Calculated properties

Cd2HgSSe2 (space group P3m1) was studied in PET-OMat-S (machine-learned potential), where its ΔHf equals -0.47 eV atom⁻¹.
Within r²SCAN, Ge3Te4 (space group #12) is found to have a ΔHf of 0.02 eV atom⁻¹.
Within rVV10, Mn2GeBr6 (space group #12) is found to have a ΔHf of -0.96 eV atom⁻¹.
InGa2Te3 (space group Cm) was studied in HSE06+D3(BJ) (remark: doubtful: it includes the strain energy of another functional's geometry), where its ΔHf equals -0.37 eV atom⁻¹.
Within r²SCAN, Cu4CrFeSn2S8 (space group #119) is found to have a ΔHf of -0.49 eV atom⁻¹.
Sc8P2As2BiSb3 (space group C2/m) was studied in GGA-PBEsol, where its ΔHf equals -1.15 eV atom⁻¹.
IrRh2Pt (space group #166) was studied in HSE06 (remark: doubtful: it includes the strain energy of another functional's geometry), where its ΔHf equals -0.03 eV atom⁻¹.
Within r2SCAN+D3(BJ), Hf3S2SeTe3 (space group #8) is found to have a ΔHf of -1.36 eV atom⁻¹.
Within MACE-MPA-0 (machine-learned potential), NaGe6 (space group Cmcm) is found to have a ΔHf of -0.03 eV atom⁻¹.
Co8SiGe3 (space group Pm) was studied in r²SCAN (remark: doubtful), where its ΔHf equals -0.08 eV atom⁻¹.
Within r2SCAN-L, Mg4IrPtAl2 (space group #187) (remark: doubtful: it includes the strain energy of another functional's geometry) is found to have a ΔHf of -0.63 eV atom⁻¹.
PbO2 (space group #62) was studied in WC, where its ΔHf equals -0.79 eV atom⁻¹. When PbO2 (rutile, P42/mnm) is measured, the formation enthalpy is -277 kJ/mol (298 K).